When Hf2 In6 La1 Zn3 in #12 is calculated with PBEsol, the formation energy is -0.2 eV per atom.
When Al4 In1 Pt5 in #123 is calculated with PBEsol, the formation energy is -0.8 eV per atom.